{"compound": "In₃Ga₃NAs₅", "space_group": "Pm, #6", "system": "[001] axis strained uniaxially by +0.8%", "method": "PET-OMat-S (machine-learned potential)", "energy relative to the unstrained cell [meV/atom]": 0.534, "uniaxial stress, positive in tension [GPa]": 0.872}
{"compound": "Al₅BP₆", "space_group": "Cm, #8", "system": "same cell size and shape as Ga₅BP₆", "method": "DFT (PBEsol)", "theoretical band gap [eV]": 1.07}
{"compound": "Fe3Co3Mg2C2", "space_group": "P4mm", "system": "+1% uniaxial strain along [110]", "method": "DFT (PBEsol)", "volume [Å³ per atom]": 10.6}
{"compound": "LiBaLaTeO6", "space_group": "F-43m", "method": "HSE03", "theoretical smallest direct gap [eV]": 4.659}
{"compound": "InGaAlSb₃", "space_group": "P1, #1", "system": "P1 ordering, 56% unlike pairs", "method": "DFT (PBEsol)", "formation energy [eV per atom]": -0.09}
{"compound": "W2Se3S", "space_group": "Cm", "system": "+2.4% biaxial strain in the (001) plane, other dimensions held", "method": "GFN1-xTB (tight binding)", "theoretical band gap [eV]": 1.29}
{"compound": "Pt2NiCu3", "space_group": "P-3m1", "method": "MACE-MPA-0 (machine-learned potential)", "formation energy [eV per atom]": -0.06}
{"compound": "NaZnP", "space_group": "P4/nmm, #129", "system": "[001] axis strained uniaxially by -1.5%", "method": "DFT (PBEsol)", "remark": "doubtful", "mean electronic relative permittivity": 9.454}
{"compound": "TiSnSe4", "space_group": "Imma", "method": "DFT (PBE)", "volume [Å³ per atom]": 26.2}
{"compound": "SiGe", "space_group": "Pmna", "system": "-3% biaxial strain in the (001) plane", "method": "WC", "remark": "doubtful: the gap is so narrow that the bands may be crossed or inverted", "theoretical smallest direct gap [eV]": 0.633}
{"compound": "Pb2SbNbO6", "space_group": "Pmm2", "method": "DFT (PBE)", "theoretical smallest direct gap [eV]": 1.228}
{"compound": "SbB₂As₃", "space_group": "P6̄m2, #187", "system": "(0001) biaxial strain, ε = -2%", "method": "PBE+D3(BJ)", "remark": "doubtful: the k-mesh, or the interpolation on it, may be too coarse", "mean distance to the nearest neighbour [Å]": 2.197, "shortest distance from Sb to its first shell of neighbours [Å]": 2.695, "longest distance from Sb to its first shell of neighbours [Å]": 2.695}
{"compound": "In₃GaSbP₃", "space_group": "R3m, #160", "system": "(0001) biaxial strain, ε∥ = -1.5%, ε⊥ = 0", "method": "r2SCAN meta-GGA", "lowest optical phonon at the zone centre (negative if imaginary) [cm⁻¹]": 56.19}
{"compound": "NbW", "space_group": "P4/nmm, #129", "method": "DFT (PBEsol)", "volume [Å³ per atom]": 16.5}
{"compound": "TiMo₅", "space_group": "P4/mmm, #123", "system": "under uniaxial strain of +2% in the [100] direction, other dimensions fixed", "method": "EAM (force field)", "energy relative to the unstrained cell [meV/atom]": 7.486, "uniaxial stress, positive in tension [GPa]": 7.380}
{"compound": "Li₂BiAsF₁₂", "space_group": "P1̄, #2", "system": "[001] axis strained uniaxially by -1%", "method": "SevenNet-l3i5 (machine-learned potential)", "energy relative to the unstrained cell [meV/atom]": 0.109, "uniaxial stress, positive in tension [GPa]": -0.252}